We ran HSE06 ΔSCF on r2SCAN+rVV10 geometries on a Hf atom (in C9H17HfN2; bonded to 2 N and 5 C, and to O of the surface) of reacted HfCp(NMe2)3 (split into C9H17HfN2 (on O) and C2H6N (on Sn)) on clean rutile SnO2(110) surface (adsorbed at a surface density of 0.78 × 10¹⁴ per cm²) (remark: not checked against measurements; other products may be lower; less sure for a transition metal in a compound) and found that its core-level shift (CLS) of Hf 4f7/2 referenced to Hf with 3 N and 5 C bonded neighbors in the isolated HfCp(NMe2)3 molecule is 1.68 eV.
We ran rev-vdW-DF2 on monolayer GaSe-type InS on a polar monolayer of α-In2Se3-type Ga2Se3 (1×1 on 1×1 cells, the polar layer strained to fit, the polar layer's dipole towards GaSe-type InS, which lies on its fourfold side) (remark: not checked against measurements) and found that its electrostatic potential step ΔV (upper minus lower vacuum) is 0.980 V.
When the gas-phase ligand exchange MoI4 + SiCl4 → MoClI3 + SiCl3I is calculated with ωB97M-V//ωB97X-D3(BJ), the Eckart κ(T) for the highest transition state at T = 100 °C is 1, the Eckart κ(T) for the highest transition state at T = 200 °C is 1, the Eckart κ(T) for the highest transition state at T = 300 °C is 1 and the Eckart κ(T) for the highest transition state at T = 400 °C is 1.
When BH3 on the hfac-covered Ir(111) surface (1.9 hfac nm⁻²) (1.61 nm² cell, hfac: hexafluoroacetylacetonate) is calculated with rev-vdW-DF2 (remark: this method missed its lab check on clean surfaces; the clean surface's cell may differ in width), the change in adsorption energy relative to the clean surface (positive = weaker binding) is 0.07 eV.
When an O atom (bonded to 4 In; 2.49 Å from the defect) at interstitial H (charge -1; as a hydroxyl; nearest metals In at 2.5 Å, In at 2.6 Å, In at 2.7 Å, In at 2.9 Å and In at 3.0 Å) in amorphous In2O3 is calculated with r²SCAN (remark: such values missed their lab check; a learned potential made the glass; it may ionize in a larger cell; metals trap two of the electrons, and in HSE06 such forms are almost never as stable as charge +1), the electric quadrupole coupling constant C_Q of the O-17 nucleus is 2.42 MHz and the electric field gradient asymmetry parameter is 0.48.
When a Cl atom (in Cl4W; bonded to W) of reacted WCl6 (split into Cl4W (on Ru) and 2 × Cl (on Ru)) on clean Ru(0001) (adsorbed at a surface density of 0.99 × 10¹⁴ per cm²) is calculated with RPBE ΔSCF on r2SCAN+rVV10 geometries (remark: its lab check passed, but had no case like this; other products may be lower), the EB(Cl 2p3/2) (EF = 0, calibrated to one experimental line) is 198.17 eV.
We ran PBEsol on r2SCAN geometries on vacancy-assisted Ir migration in orthorhombic RhSi in Pnma, no. 62 (Rh sublattice, paired with V_Rh, lattice parameters b < a < c, rich limits at the elemental references or the onset of spontaneous vacancy formation, other compounds not considered) (remark: the same calculation in r2SCAN missed its lab check; diffusion in real samples may be far faster) and found that its diffusion activation energy at the equilibrium vacancy concentration under Rh-rich conditions is 5.77 eV and its diffusion activation energy at the equilibrium vacancy concentration under Si-rich conditions is 4.00 eV.
We ran ωB97M-V/SMD//B3LYP-D4 on the third intermediate in the aqueous cleavage of the Si-C bond of SiF3-C(SiH3)3 (a cluster model of SiC or SiCO) by HF2⁻ (3 further explicit waters, etchant at 1 mol/L, associative path; at this point: with the bond broken and a new group on the center) and found that its net atomic charge of the silicon centre from intrinsic atomic orbitals is 2.10 e and its IAO partial charge of the leaving carbon atom is -1.55 e.
When gas-phase protolytic ligand exchange between Al(CH3)2Cl and CH3CH(CH3)OH forming Al(CH3CH(CH3)O)(CH3)Cl and CH4 is calculated with PW6B95-D3(BJ)//ωB97X-D3(BJ), the ΔH of reaction at 298 K is -143.3 kJ mol⁻¹.
When one Fe atom adsorbed on bare β-Mo2N-type tetragonal W2N(001) (surface reaction allowed) is calculated with PBEsol (remark: the same calculation in r2SCAN+rVV10 missed its lab check; it reacts with the surface, and a lower structure may well be missing; the surface is metastable, as it has a lower form), the adatom binding energy Eb, free-atom reference (positive = bound) is 5.70 eV.
When (Mg, Si)-codoped w-AlN with Mg on 8.33% and Si on 8.33% of cation sites ((0001) film with εxx = εyy = +2% in the film plane, one Al40Mg4Si4N48 SQS supercell, all dipoles reversed together via the layered hexagonal structure) is calculated with HSE06 on r2SCAN+rVV10 geometries (remark: not checked against measurements), the ferroelectric switching energy barrier is 274.5 meV per formula unit.
We ran RPBE//rev-vdW-DF2 on CF2CCHC(CF2)O* → CFCCHC(CF2)O* + F*, Al/Cu-terminated θ-CuAl2(101) and found that its activation barrier relative to the adsorbed reactant is 0.66 eV.
We ran a mean-field microkinetic model on optB88-vdW//rev-vdW-DF2 (worse than guessing on published processes) on thermal ALD of TiSi2 on Si/Ti-terminated C54-TiSi2(131) (axes a < b < c) from Ti(N(CH3)2)4, then SiHCl3, then H2 (doses: 10 Pa for 2 s then 100 Pa for 10 s then 100 Pa for 10 s, with 5 s purges) (remark: this model missed its lab check; the model has no sink for the precursor's carbon, so any that stays limits growth; some by-products' volatility is assumed; saturation is unsure, as dense layers rebuild the surface; no growth of TiSi2, with solid TiN favoured; that may be false, as this functional puts deposition too far uphill) and found that its net GPC (Si, 100 °C) is -0.020 atoms/nm² and its net GPC (Ti, 100 °C) is 0.00 atoms/nm².
When Al(N(CH3)2)Br_ads → Al(N(CH3)2)_ads + Br_ads on Al-terminated D023-ZrAl3(110) is calculated with r2SCAN+rVV10//rev-vdW-DF2 (remark: the same calculation in rev-vdW-DF2 missed its lab check), the activation barrier relative to the adsorbed reactant is 0.62 eV.
When the Ga(C2H5)3·CH3C(O)OH adduct preceding gas-phase protolysis to Ga(CH3C(O)O)(C2H5)2 and C2H6 (S = 0) is calculated with ωB97X-D3(BJ), the entropy change from the isolated reactants at 298 K and 1 bar is -168.0 J/(mol K) and the sum of Hirshfeld charges on the atoms of the first reactant is -0.19 e.
We ran optB88-vdW//rev-vdW-DF2 on the reaction Mo(CH2CHCH2)Cp(CO)2(g) + 16/3 O3(g) → Mo(s) + 8 CO2(g) + 2 CO(g) + 5 H2(g) (remark: this method missed its lab check, putting depositions too far uphill) and found that its electronic reaction energy ΔEr is -37.41 eV, its reaction free energy at 200 °C with each gas at 1 bar is -43.47 eV, its reaction free energy at 300 °C with each gas at 1 bar is -44.59 eV and its reaction free energy at 400 °C with each gas at 1 bar is -45.70 eV.